tetragonal AgAuLiPO4 (I-4) by hybrid DFT (HSE06) (remark: doubtful: it includes the strain energy of another functional's geometry) -> heat of formation -1.47 eV/atom
Fe9Al8In4 (P1) by DFT (PBEsol) -> heat of formation -0.15 eV/atom